Computed values

At the hybrid DFT (HSE06) level, monoclinic BaTi₂O₅ (C2) shows a theoretical E_g (direct) of 4.18 eV.
At the G0W0 with spin-orbit coupling level, ZnBeGe2N4 (I-4) shows a theoretical band gap E_g of 4.13 eV.
According to DFT (r2SCAN), monoclinic Hf₂Mo₂C₃ (C2/m) has a modulus of rigidity (G) of 131 GPa and a Young's modulus of elasticity of 328 GPa.
According to an optimally tuned hybrid (PBE-based, with a spin-orbit correction), Ba7W4O19 (C2/m) has a min. direct gap minus E_g (optimally tuned hybrid DFT) of 0.08 eV.